r2SCAN+D4 run on rhombohedral Si(NH3)H3I (space group R3m, no. 160) finished: volume = 20.1 Å³ per atom